DFT results

We ran ωB97X-D3(BJ) on gaseous Hf(OtBu)3 (name: tris(tert-butoxo)hafnium) and found that its zero-point energy is 10.277 eV.